DFT-PBEsol gives monoclinic Lu$_{4}$InGaN$_{6}$ [P2/m] an elastic Debye temperature of 427.8 K.